Computed values

- RbK₂Cu₃P₂ (R3̄m): r²SCAN crystal density 3.65 g/cm³, cohesion energy 3.03 eV atom⁻¹
- K3CeF6 (P21/c): r2SCAN+U crystal density 3.15 g/cm³, energy above the lowest-energy combination of other phases 43 meV per atom
- Zr₄Sb₂H (I4mm): r²SCAN crystal density 7.36 g/cm³, energy above the lowest-energy combination of other phases -9 meV per atom, cohesion energy 5.06 eV atom⁻¹, D(EF) 0.37 per eV per atom
- Sc₂Co₃Si (R3̄m): r²SCAN crystal density 5.95 g/cm³, cohesion energy 4.98 eV atom⁻¹, D(EF) 0.536 per eV per atom
- NaIrPtB2 (Fdd2): PBE crystal density 9.81 g/cm³, energy above the lowest-energy combination of other phases -63 meV per atom, cohesion energy 5.65 eV atom⁻¹, D(EF) 0.07 per eV per atom
- ordered CdHf₀.₅Ti₀.₅O₃ (R3): PBE crystal density 7.06 g/cm³, energy above the lowest-energy combination of other phases 12 meV per atom, cohesion energy 5.55 eV atom⁻¹
- TaOF₃ (I4̄): r2SCAN+rVV10 crystal density 6.50 g/cm³, energy above the lowest-energy combination of other phases 50 meV per atom, cohesion energy 6.16 eV atom⁻¹
- CsMoCl4 (Cmcm): r2SCAN+U crystal density 3.10 g/cm³, energy above the lowest-energy combination of other phases 113 meV per atom
- Cs2Ti2O5 (C2/m): r²SCAN crystal density 4.54 g/cm³, energy above the lowest-energy combination of other phases -16 meV per atom, cohesion energy 5.67 eV atom⁻¹
- Pd₆AuBi (Fm3̄m): r²SCAN crystal density 13.31 g/cm³, energy above the lowest-energy combination of other phases -24 meV per atom, cohesion energy 3.97 eV atom⁻¹, D(EF) 0.58 per eV per atom
- Cs3Au3Sb2 (Cmce): r²SCAN crystal density 6.36 g/cm³, energy above the lowest-energy combination of other phases -47 meV per atom
- L12 MnNi₃ (Pm3̄m): r²SCAN crystal density 8.59 g/cm³, cohesion energy 4.50 eV atom⁻¹, D(EF) 0.439 per eV per atom
- NaSb(BO3)2 (R-3): r²SCAN crystal density 4.07 g/cm³, cohesion energy 5.51 eV atom⁻¹
- ordered Cs₀.₅Rb₀.₅PdF₃ (Fm3̄m): r2SCAN+rVV10 crystal density 5.65 g/cm³, energy above the lowest-energy combination of other phases 1 meV per atom, cohesion energy 3.76 eV atom⁻¹
- CaNiGe₂O₆ (C2/c): r2SCAN+U crystal density 4.79 g/cm³, energy above the lowest-energy combination of other phases 6 meV per atom
- K₅Ag₃F₁₂ (C2/m): r²SCAN crystal density 3.74 g/cm³, energy above the lowest-energy combination of other phases 21 meV per atom, cohesion energy 3.34 eV atom⁻¹